DFT results

amorphous SiO2 surface with an OH density of 4.1 nm⁻², reaction O-H* + HfCl4 → O-HfCl3* + HCl at a full inhibitor layer of 2,2,6,6-tetramethyl-3,5-heptanedione (enol) (bound by Hthd + OH* → C11H19O2* + H2O; 1.4 per nm²), less one molecule per cell,, at a gas pressure of 10 Pa, in a 1.45 nm² simulation cell / transition-state theory on rev-vdW-DF2//r²SCAN+rVV10 (remark: not checked against measurements; one patch of a glass that a learned potential made; the slab has a lower form; with estimated vibrations) / Arrhenius activation energy of the surface reaction starting from the adsorbed state at 250 °C: 0.41 eV / decadic logarithm of the rate coefficient in s⁻¹ for reaction out of the adsorbed state at 250 °C: 9.2 / common logarithm of the rate coefficient for the reverse process (per second) at 250 °C: 12.5 / log10 of the reaction probability at 250 °C: 0.0
a C dangling bond (backed by three Si) near the interface of Al2O3 on 4H-SiC(0001), 1.0 Å into the 4H-SiC from interface 2, the C face, (000-1), of 4H-SiC against Al2O3 / TASK (remark: one site in one model; the same calculation in HSE06 failed its lab check) / thermodynamic transition level ε(0/-1) relative to the 4H-SiC valence band maximum: 0.92 eV
isolated neutral B–Cl diatomic system, lowest electronic state found, relative to the separated-atom limit / scalar-relativistic CCSD(T) (remark: not checked against measurements) / potential energy of interaction with the atoms 0.3 Å apart: 924.1 eV / potential energy of interaction with the atoms 0.35 Å apart: 642.8 eV / potential energy of interaction with the atoms 0.4 Å apart: 459.0 eV / potential energy of interaction with the atoms 0.45 Å apart: 336.9 eV / potential energy of interaction with the atoms 0.5 Å apart: 254.2 eV / potential energy of interaction with the atoms 0.6 Å apart: 156.5 eV
reaction Ru(acac)2(CO)2(g) → Ru(s) + 3 C2H2(g) + 6 CO(g) + 4 H2(g), acac: acetylacetonate / r²SCAN+rVV10//rev-vdW-DF2 (remark: this method missed its lab check, putting depositions too far uphill) / ZPE-uncorrected reaction energy (electronic energies only): 16.95 eV / free energy of reaction, ΔG_r, at 200 °C and a partial pressure of 1 bar for each gas: 6.94 eV / free energy of reaction, ΔG_r, at 300 °C and a partial pressure of 1 bar for each gas: 5.17 eV / free energy of reaction, ΔG_r, at 400 °C and a partial pressure of 1 bar for each gas: 3.40 eV
bare (110) facet of InP, etch step HBr(g) → Br (on 1 In) + H (on 1 P) (HBr splitting its H-Br bond, starting over In and P), surface unit cell of 1.47 nm² / r²SCAN+rVV10 / zero-point correction to the adsorption energy before reaction: 0.03 eV / ZPVE correction to ΔE_rxn (product relative to separated reactants): 0.07 eV
zinc-blende GaAs (F-43m), interstitial Mo, neutral / r²SCAN + T-matrix and Boltzmann transport (remark: this method missed its lab check) / 300 K lattice thermal conductivity at a defect density of 1E17 cm-3: 42.5 W/m-K / phononic thermal conductivity at room temperature with 1 × 10¹⁸ defects per cubic centimeter: 41.8 W/m-K / lattice thermal conductivity (LTC) with 1 × 10^19 defects/cm^3 at room temperature: 36.8 W/m-K / k_ph (300 K, defect conc. 1e20 cm⁻³): 21.6 W/m-K / phononic thermal conductivity at room temperature with 1 × 10²¹ defects per cubic centimetre: 8.85 W/m-K
polar orthorhombic (Pca21) HfO2 with Sm on 18.8% of the cation sites and compensating vacancies on 4.69% of the O sites, fully relaxed (zero stress), one Hf26Sm6O61 SQS realization, single ferroelectric domain, Voigt axes 1 ∥ long lattice vector and 3 ∥ P counted from fluorite / r2SCAN (remark: not checked against measurements; the polar phase is strongly distorted) / stress-form piezoelectric constant (e33): -0.54 C/m2 / stress-form piezoelectric constant (e31): -0.50 C/m2 / stress-form piezoelectric constant (e32): -0.47 C/m2 / stress-form piezoelectric constant (e15): 0.14 C/m2 / stress-form piezoelectric constant (e24): 0.57 C/m2
amorphous indium gallium zinc oxide with an atomic ratio of In:Ga:Zn = 5:1:6, O atom (bonded to 3 In; 3.41 Å from the defect) at interstitial H (charge -1; as H on metal; nearest metals In at 2.1 Å, In at 2.2 Å, In at 2.2 Å, In at 2.9 Å and Zn at 2.9 Å) / r2SCAN (remark: such values missed their lab check; a learned potential made the glass; usually not the lowest form at this charge) / ¹⁷O NMR quadrupolar coupling parameter C_Q: 3.26 MHz / EFG asymmetry parameter η: 0.68
amorphous HfO2 surface with an OH density of 6.7 nm⁻², reaction OH* + BuCCH → C6H9* + H2O (BuCCH = 1-hexyne), at a gas pressure of 10 Pa, in a 1.19 nm² simulation cell / transition-state theory on optB88-vdW//r²SCAN+rVV10 (remark: r2SCAN+rVV10 missed its lab check on sticking probabilities; one patch of a glass that a learned potential made) / log10(net TOF / s⁻¹) at 150 °C, without competing reactions: -3.7 / log10(net TOF / s⁻¹) at 250 °C, without competing reactions: -2.4 / log10(net TOF / s⁻¹) at 350 °C, without competing reactions: -1.6 / log10(net TOF / s⁻¹) at 450 °C, without competing reactions: -1.1
Bi segregant at the Ta-terminated Cu(111)/WC-type TaN(0001) coincidence interface, 1 solute per 0.66 nm², 4:3 surface unit cell match, twist angle 30°, TaN strain -0.6% and -0.6% / RPBE (remark: not checked against measurements; an idealized interface, with no sites tried inside the TaN) / solute binding energy at the most stable site relative to a substitutional site in bulk Cu, negative if bound: -0.25 eV
a-InGaZnO4 obtained at a quenching rate of 3 K ps⁻¹, Zn atom (with a share of the trapped electrons; neighbours O at 2.01, 2.07 and 2.07 Å; nearest metal Ga at 2.40 Å; 1.41 Å from the defect) at an O vacancy holding one H (charge -1; as H on metal; the missing O was bonded to 2 In and 1 Zn; nearest metals Zn at 1.4 Å, Ga at 1.5 Å, In at 2.4 Å, Zn at 2.9 Å and Zn at 3.5 Å) / r²SCAN ΔSCF (remark: not checked against measurements; a learned potential made the glass; metals trap two of the electrons, and in HSE06 such forms are almost never as stable as charge +1; without the cell's charged background, about 0.2 eV higher per unit of positive charge) / XPS chemical shift ΔE_b of the Zn 2p level relative to its mean in the defect-free film: 0.07 eV
(411) twin boundary in θ-CuAl2 / PBEsol (remark: not checked against measurements) / work of separation of the interface: 2.46 J/m2
rhombohedral perovskite LaAlO3, Cu_{i} diffusion, path: the lowest for long-range travel, charge +2 / r2SCAN (remark: rough, as the host's stress is far from linear; the supercell may bias an open shell's anisotropy; depends on the cell's size; not checked against measurements) / lowest eigenvalue of the saddle-point elastic dipole tensor relative to the orientation-averaged ground state (positive for lattice expansion): -8.8 eV / second-largest eigenvalue of the migration dipole tensor P_sad − ⟨P_gs⟩, ground state averaged over its orientations, positive sign for dilation: -5.4 eV / largest principal value of the saddle-point elastic dipole tensor relative to the orientationally averaged ground-state dipole tensor (positive for lattice expansion): 30.9 eV
zinc-blende Ge0.5Si0.5 (F-43m, no. 216), Ag at the Ge position / r²SCAN with HSE06 band edges (remark: less sure for a partly filled d or f shell; a charge may not be stable) / (2-/1-) level relative to the valence band maximum: 0.97 eV / (2-/1-) level's depth below the conduction band minimum: 0.12 eV
Mo(110) with one threefold-site O atom per two top-layer Mo atoms (2×1 periodicity), O atom (in O4Ru; bonded to Ru) of reacted RuO4 (split into O3Ru (on Mo) and O (on Mo)), coverage = 0.89/nm2 / r²SCAN ΔSCF on r²SCAN+rVV10 geometries (remark: its lab check passed, but had no case like this; other products may be lower) / O 1s core-level binding energy (CLBE, Fermi-level reference, aligned to one measured peak): 529.41 eV
surface reaction cyclo[CCCH2CH2CCHCH2CH](ads) → cyclo[CCCH2CH2CCCH2CH](ads) + H(ads) on Ir(111) / harmonic transition-state theory on r²SCAN+rVV10//rev-vdW-DF2 (remark: the same calculation in rev-vdW-DF2 missed its lab check on barriers) / lg(k_fwd/s⁻¹) at 200 °C: 7.6 / lg(k_fwd/s⁻¹) at 300 °C: 8.6 / lg(k_fwd/s⁻¹) at 400 °C: 9.3 / log10(k_rev/s⁻¹) at 300 °C, per site at unit coverages: 5.8